Q: What does r²SCAN+rVV10 give for polar o-ZrO2 co-doped on the cation sublattice with Sc (3.12%) and Nb (3.12%) (stress-free, one quasi-random Zr30ScNbO64 cell)?
A: The volumetric mass density is 5.991 g/cm3 and the effective polar phonon wavenumber is 305 cm⁻¹.

Q: What does hybrid DFT (HSE06) give for the Li_Hf defect in monoclinic hafnium dioxide (space group P21/c, No. 14) (net spin 3 μB at charge +2 and 2 μB at charge +1) (remark: the same atoms are lower as another defect; the spin is unsure; from an extrapolated curve; such values missed their lab check)?
A: The Franck–Condon energy E_FC in final charge state +2, from the ground-state geometry of initial charge state +1 is 1.02 eV and the dimensionless Huang–Rhys coupling constant S for the defect relaxing in charge state +2 from its charge +1 geometry is 32.

Q: What does ωB97M(2)//PBE0-D3(BJ) give for the gas-phase reaction MgCp2(OMe2) → MgCp2 + Me2O (remark: not checked against measurements)?
A: The enthalpy of bond dissociation at 298 K is 19.9 kJ mol⁻¹.

Q: What does RPBE//rev-vdW-DF2 give for the reaction Ir(hfac)(CO)2* → Ir(CO)2* + hfac* on Ir(111) (hfac: hexafluoroacetylacetonate) (remark: this method puts whole depositions too far uphill)?
A: The reaction energy relative to isolated adsorbed species, without coadsorbate interactions is -0.08 eV.

Q: What does rev-vdW-DF2//r²SCAN+rVV10 give for the reaction HfCl4 → HfCl3* + Cl* at a full inhibitor layer of benzaldehyde (bound by benzaldehyde → C7H5O* + ½ H2; 2.5 per nm²), less one molecule per cell, on clean Ru(0001) surface (1.57 nm² cell) (remark: not checked against measurements; other bonds change too; the inhibitors move aside, over an unknown barrier)?
A: The energy of the adsorbed products relative to the separated reactants is -1.54 eV.

Q: What does LAK give for CaAu5 (space group F-43m, No. 216) (r2SCAN structure)?
A: The ρ₀λ product (constant mean free path approximation) is 20.1 ×10⁻¹⁶ Ω m².

Q: What does r²SCAN+rVV10 give for H2O2 on Si(100)-(2×1) bearing a NH2–H pair on every dimer in the same-side (non-alternating) arrangement along the row (coverage 0.85 per nm², intact) (remark: at best metastable, as a reacted form is lower in r2SCAN+rVV10)?
A: The minimum H-bond length, adsorbate O-H···N (H···acceptor distance) is 1.78 Å, the largest change in O-H bond length on adsorption is 0.033 Å and the largest-magnitude change in O-O bond length on adsorption (signed) is 0.000 Å.

Task: estimate the ωB97X-D3(BJ) result for gaseous SnH2Et⁻ (singlet, anion of: ethyldihydridotin).
Answer: q_Hirshfeld(Sn) -0.26 e, Hirshfeld charge on each terminal H atom bonded to the central Sn -0.19 e and q_Hirshfeld(Et) -0.36 e

Q: What does PBE0-D3(BJ)//ωB97X-D3(BJ) give for electron-impact cracking of GeF(OH)3 gas to Ge(OH)3⁺ + F + 2e⁻ (remark: not checked against measurements)?
A: The thermochemical threshold at 0 K is 13.00 eV.

Task: estimate the r²SCAN+rVV10//rev-vdW-DF2 result for Sc(C2H4)Cl2* → ScCl2* + C2H4* on Al/Sc-terminated Al3Sc(111) (remark: this method puts whole depositions too far uphill).
Answer: reaction energy relative to isolated adsorbed species, without coadsorbate interactions -0.18 eV

Task: estimate the r²SCAN+rVV10 result for the etch step (*O)3Si(OH) + HF(g) → (*O)2SiF(OH) + *OH (HF breaking the Si-O back bond, with a neighbouring group of the surface as the proton's relay) on amorphous SiO2 with 1.4 × 10¹⁴ free OH groups/cm² (at the Si that starts bonded to O at 1.62, O at 1.64, O at 1.64 and O at 1.66 Å, whose 1.64 Å bond breaks, 1.45 nm² cell) (remark: one patch of a glass that a learned potential made; one site of one small amorphous model; the surface is metastable, as it has a lower form).
Answer: computed E_g of the thin slab before reaction, surface states included 5.79 eV

Q: What does ωB97X-D3(BJ) give for gaseous ClF (name: chlorine monofluoride)?
A: The energy of zero-point vibrations is 0.052 eV and the ω_harm is 832 cm⁻¹.

Task: estimate the ωB97X-D3(BJ) result for gaseous Mo(dmae) (name: (2-dimethylaminoethoxo)molybdenum).
Answer: q_Hirshfeld(Mo) 0.13 e, Hirshfeld charge on the 2-dimethylaminoethoxo ligand -0.13 e, Hirshfeld N_α − N_β for the Mo atom 4.69 and Hirshfeld spin population on the 2-dimethylaminoethoxo ligand 0.31

Q: What does scalar-relativistic r²SCAN give for an isolated pair of neutral Mg and Ar atoms (lowest electronic state found, the interaction energy over the bare nuclei's repulsion) (remark: not checked against measurements)?
A: The screening function at r = 0.9 Å is 0.0274, the screening function at r = 1 Å is 0.0218, the screening function at r = 1.1 Å is 0.0171, the screening function at r = 1.2 Å is 0.0131, the screening function at r = 1.3 Å is 0.00981 and the screening function at r = 1.4 Å is 0.00726.

Task: estimate the harmonic transition-state theory on RPBE//rev-vdW-DF2 result for *SiHF → *SiF + *H on NiSi2(111) (Si-terminated).
Answer: 200 °C forward rate constant, log10(k/s⁻¹) 9.0, 300 °C forward rate constant, log10(k/s⁻¹) 9.7, 400 °C forward rate constant, log10(k/s⁻¹) 10.2 and log10 of the reverse rate coefficient in s⁻¹ per surface site at 300 °C, for unit coverages of the reacting species 10.3

Q: What does DFT (r2SCAN) give for an O atom (bonded to 1 In and 2 Ga; 3.74 Å from the defect) at an O vacancy (charge +2; the missing O was bonded to 1 In and 2 Ga; nearest metals Ga at 2.0 Å, In at 2.4 Å, Ga at 2.6 Å, Zn at 2.6 Å and In at 3.2 Å) in amorphous phase of In-Ga-Zn-O with 1:2:1 cation stoichiometry (remark: such values missed their lab check; a learned potential made the glass; includes a lasting rearrangement of the glass)?
A: The ¹⁷O QCC (C_Q) is 6.14 MHz and the η_Q is 0.31.

Task: estimate the HSE06 on r²SCAN geometries result for an H atom (neighbours Zn at 1.63 Å (which has 3 O), Zn at 1.87 Å (4 O), In at 2.42 Å (5 O); nearest O at 2.20 and 2.65 Å) at interstitial H (charge 0; as H on metal; nearest metals Zn at 1.6 Å, Zn at 1.9 Å, In at 2.4 Å, Zn at 3.1 Å and Zn at 3.2 Å) in amorphous In-Zn-O with In:Zn = 1:1 (remark: a learned potential made the glass; the structure isn't a minimum in HSE06; this form is never the stable one in HSE06).
Answer: spin-up minus spin-down s-electron count in the atomic PAW sphere 0.161 electrons

Q: What does DFT-PBEsol give for Zn on W's site at the 1/2⟨111⟩ screw dislocation in W (space group Im-3m) (Burgers vector 1/2⟨111⟩, line along ⟨111⟩, one defect per 8.2 Å of line)?
A: The shortest interatomic distance to Zn in the bulk crystal is 2.75 Å and the net charge on the zinc atom from Löwdin population analysis, in the bulk is 1.11 e.

Task: estimate the RPBE//r²SCAN+rVV10 result for the reaction Ga* + 3 HCl(g) + TMEDA(g) → Ga vacancy holding 3 H + GaCl3(TMEDA)(g) (TMEDA = tetramethylethylenediamine) at a top Ga atom (originally bonded to 3 O) on clean (010) facet of β-Ga2O3 (1.37 nm² cell) (remark: not checked against measurements; the surface is metastable, as it has a lower form).
Answer: energy of the overall reaction per atom removed -4.72 eV

Q: What does PBEsol ΔSCF on r²SCAN geometries give for a Zn_Ga-V_O pair in indium gallium zinc oxide (space group P2/m, No. 10) (Ga and Zn ordered in rows, charge -1, on the O site with 2 Ga at 1.88 to 2.15 Å and 2 Zn at 1.97 Å, atom: Ga with 5 O at 1.86 to 2.20 Å, 3.3 Å from the defect) (remark: such values missed their lab check, which had only other elements)?
A: The Ga 2p core-level shift relative to the perfect crystal is -0.46 eV.

Task: estimate the scalar-relativistic r²SCAN result for the Fe–Mo pair (neutral atoms, isolated) (lowest electronic state found, positive if the Mo end is positive).
Answer: μ at 0.25 Å separation -0.93 D, μ at 0.3 Å separation 4.25 D, μ at 0.35 Å separation 2.84 D, μ at 0.4 Å separation 1.41 D, μ at 0.45 Å separation 0.42 D and μ at 0.5 Å separation -0.46 D

Task: estimate the CCSD(T)//ωB97X-D3(BJ) result for gaseous BOF (name: fluorooxoboron) (remark: not checked against measurements).
Answer: ionization energy without geometry relaxation 13.57 eV and adiabatic ionization potential 13.07 eV

Task: estimate the r²SCAN+rVV10 with HSE06 band edges result for the Cr_i defect in 2H-tungsten disulphide (with the pure elements as reservoirs) (remark: a lower state may be missing; not checked against measurements).
Answer: midgap formation energy 1.62 eV and defect charge state q (E_F at midgap) 1 e

Q: What does r²SCAN on r²SCAN+rVV10 geometries give for the reaction B-O + NH3 → B-NH2 + H-O of one molecule with one B-O bond in BPSG (Si28B6P4O75 model, Si:B:P = 14:3:2) (lowest found in a search over such bonds) (remark: the same calculation in r2SCAN+rVV10 missed its lab check on reaction energies; the glass is a bond-switching model)?
A: The ΔE_rxn (vs. free molecule + empty glass, negative = favourable) is -0.52 eV.